{"compound": "calcite-type CO3Zn", "method": "HSE06", "calculated E_g^dir [eV]": 6.82}
{"compound": "O4TeTh", "space_group": "Pca21, #29", "method": "r2SCAN+D4", "calculated E_g^dir [eV]": 3.55}
{"compound": "CuSTl", "space_group": "P4/nmm, #129", "method": "HSE06", "calculated E_g^dir [eV]": 1.54}
{"compound": "TlSbF6", "space_group": "R-3", "method": "HSE06", "calculated E_g^dir [eV]": 5.89}
{"compound": "CaSnSe2", "space_group": "R-3m", "method": "HSE06", "calculated E_g^dir [eV]": 1.44}
{"compound": "Ca4O6Pt", "space_group": "R-3c, #167", "method": "r2SCAN", "calculated E_g^dir [eV]": 2.89}
{"compound": "SnCl2F2", "space_group": "I4/mmm", "method": "HSE06", "calculated E_g^dir [eV]": 3.96}
{"compound": "F8PbSn", "space_group": "P4/mmm, #123", "method": "HSE06", "calculated E_g^dir [eV]": 4.59}